[r2SCAN] rhombohedral silver metaphosphate (R-3, No. 148): mass per unit volume = 5.894 g/cc, nearest-neighbor distance averaged over all atoms = 1.834 Å, lattice parameter a = 4.570 Å, c-axis length = 17.46 Å, average distance from the P site to its 3 nearest neighbors = 1.704 Å